Computed values

RPBE on r2SCAN geometries run on TiC in Fm-3m, Sb migration by the vacancy mechanism, on Ti's site, paired with a vacancy of Ti (remark: the same calculation in r2SCAN missed its lab check; a lower path may be missing) finished: Q at fixed vacancy concentration = 3.31 eV